Simulation summary

- VGeO4 (I-4), neutral O vacancy, 30-atom cell: PBEsol density of states within about 0.4 eV of the Fermi level 0.359 states/eV per atom, spin polarisation near the Fermi level 89.53 %, net spin moment of the cell 5 μB, largest spin moment on one atom 1.201 μB
- chalcopyrite CuGaTe2 (I-42d), Cl substituting for Te, 1 in 16: r²SCAN lattice constant a 6.051 Å, lattice constant c 12.07 Å, mean distance from the doped site to its 4 nearest neighbours 2.854 Å, change in volume per atom 1.052 %
- Ni11PdPtFe3 (#25): r2SCAN+rVV10 density of states within about 0.4 eV of the Fermi level 0.786 states/eV per atom, spin polarisation near the Fermi level -64.93 %, largest spin moment on one atom 3.268 μB
- CoNiSi (Pnma), (110) surface, 7.3 Å film: PBEsol density of states within about 0.2 eV of the Fermi level 0.936 states/eV per atom, spin polarisation near the Fermi level -15.35 %, largest spin moment on one atom 1.175 μB
- AlPdSrBa(11-20) (#160), 6.6 Å film: r²SCAN surface energy 0.59 J/m²
- In8Au(100) (#139), 9.8 Å film: r²SCAN work function 3.89 eV
- CdGeBr4 (#12): r2SCAN+rVV10 mean electron effective mass 0.47 electron masses
- YbCs2Cl4(100) (#139), 5.3 Å film: HISS (remark: doubtful: it includes the strain energy of another functional's geometry) surface energy 0.15 J/m²
- β-GaSe (#194), ruthenium atom occupying a gallium lattice site (Ru_Ga), 1 in 16: rVV10 net spin moment of the cell 1 μB, largest spin moment on one atom 0.572 μB
- MnCl4 (P2/c), neutral Cl vacancy (1-fold site), 30-atom cell: r²SCAN net spin moment of the cell 19 μB, largest spin moment on one atom 3.604 μB
- WNb6C2N5 (#1), neutral carbon antisite on the nitrogen site (C_N) (site 2 of 5), 28-atom cell: HSE06 density of states within about 0.4 eV of the Fermi level 0.304 states/eV per atom
- Co2AlSi2 (P-3m1), As substituting for Co, 8.33% As: HSE12s density of states within about 0.4 eV of the Fermi level 0.165 states/eV per atom